{"formula": "WNbSSe3", "sg": "P3m1, no. 156", "case": "+1.6% biaxial strain in the (0001) plane", "xc": "rVV10", "calculated energy band gap [eV]": 0.0}
{"formula": "Bi2Sr2Ba", "sg": "P-3m1, no. 164", "xc": "DFT-HSE06", "calculated energy band gap [eV]": 0.9}
{"formula": "Na2K2SiO4", "sg": "C2/m, no. 12", "xc": "GW (G0W0@r²SCAN)", "calculated energy band gap [eV]": 2.0}
{"formula": "HfNbSi2C4", "sg": "P3m1", "case": "-0.75% biaxial strain in the (0001) plane", "xc": "DFT-HSE06", "calculated energy band gap [eV]": 0.0}